Computed values

- Sn3N4 (P63): DFT (PBEsol) energy relative to the P31c phase -3.04 meV per atom
- beta-Si3N4 (P63/m), started as P63: DFT (PBEsol) energy relative to the P31c phase -0.28 meV per atom